Computed values

GeSi₇ (P4̄3m), neutral V(Si) (next to 1 Ge and 3 Si), 32-atom supercell, Ge-rich conditions by GGA-PBE => formation energy 3.47 eV